DFT results

Crystal, Space group, Method, Formation energy with respect to competing phases [meV/atom], Atomization energy per atom [eV atom⁻¹]
AgCuMgSiTe4, "Pc, monoclinic", r2SCAN+rVV10, 36, 3.29